DFT results

| Compound | Space group | System | Functional | Remark | Result |
|---|---|---|---|---|---|
| orthorhombic Ag1 Co2 Cu1 | Pmma | - | r2SCAN | - | volume 12.7 Å³/atom |
| tetragonal Au4 Cu3 | I4/mmm | - | HSE06 | doubtful: it relaxed to a cell whose proportions differ from the given one's by over 8% | energy of formation -0.05 eV/atom |
| rhombohedral Ag1 Cl6 Li1 Pb2 | R3 | - | r2SCAN | doubtful: it includes the strain energy of another functional's geometry | energy of formation -1.34 eV/atom |
| triclinic C9H6FeO8 | P-1 | under 0.5 GPa pressure | r2SCAN+D3(BJ) | - | lattice constant a 6.204 Å; lattice constant b 8.700 Å; lattice constant c 10.42 Å; density 1.875 g/cm³; mean distance to the nearest neighbour 1.174 Å; shortest distance from C to its first shell of neighbours 1.084 Å |
| orthorhombic ordered CrSeCl0.5I0.5 | Pmm2 | - | rev-vdW-DF2 | - | shear modulus (Hill average) 21.21 GPa; Young's modulus (Hill average) 51.41 GPa; largest spin moment on one atom 2.981 μB; Poisson's ratio (Hill average) 0.212 |
| hanawaltite (Hg7O3Cl2) | - | (001)-plane biaxial strain: +2% | HSE06 | - | theoretical smallest direct gap 1.901 eV; energy relative to the unstrained cell 4.131 meV/atom; mean in-plane stress, positive in tension 1.384 GPa |
| orthorhombic Al2 Mn3 Si1 | Cmmm | - | LDA (VWN) | - | density of states within about 0.2 eV of the Fermi level 0.627 states/eV per atom; spin polarisation near the Fermi level -39.85 %; largest spin moment on one atom 1.971 μB |
| orthorhombic Hg3 Pb2 S4 Se1 | Imm2 | - | r2SCAN | - | theoretical smallest direct gap 0.903 eV |
| cubic Fe1 Mn1 | Pm-3m | - | RPA@PBEsol | doubtful: it includes the strain energy of another functional's geometry | energy of formation 0.10 eV/atom |
| triclinic In1 S3 Sb1 Se1 | P1 | - | PET-OMat-S (machine-learned potential) | - | shear modulus (Hill average) 6.29 GPa; Young's modulus (Hill average) 15.68 GPa; Poisson's ratio (Hill average) 0.247; longitudinal speed of sound in a polycrystal 2.284 km/s; transverse speed of sound in a polycrystal 1.324 km/s; elastic Debye temperature 138.1 K |
| monoclinic Br4 Ge1 Pb1 | C2/m | - | r2SCAN+rVV10 | - | theoretical band gap 2.43 eV |
| La4CuO7 | C2/m | - | MACE-MPA-0 (machine-learned potential) | - | lowest optical phonon at the zone centre (negative if imaginary) 76.78 cm⁻¹ |
| tetragonal ordered Hg0.2Zn0.8S | I-4 | - | Stillinger-Weber (force field) | without LO-TO splitting | top optical phonon 463 cm-1 |
| tetragonal Ag1 Al2 Li1 Se4 | I-42m | - | PET-MAD-S 1.6 (machine-learned potential) | - | shear modulus (Hill average) 20.27 GPa; Young's modulus (Hill average) 53.26 GPa; elastic constant C11 65.92 GPa; elastic constant C12 45.28 GPa; elastic constant C13 35.06 GPa; elastic constant C33 67.80 GPa |
| monoclinic N6 Zn1 | C2 | - | PET-MAD-S 1.6+D3(BJ) (machine-learned potential) | without LO-TO splitting | top optical phonon 2214 cm-1 |
| tetragonal Co1 Ru1 Sc4 | I422 | under 8 GPa pressure | HSE06 | - | theoretical band gap 0.00 eV |